Task: estimate the HSE06@PBE result for GeBi2Sb2Te7 [P-3m1] (remark: doubtful: the step to a band edge, which was taken from another method's bands, may not hold here).
Answer: calculated band gap 0.44 eV